At the PBEsol level, Cl at a vacancy of Al near Al on Zr's site in AlZr [Cmcm] (remark: not checked against measurements; may depend on the cell's size) shows a formation energy relative to that of off-center Cl on Zr's site of -0.93 eV.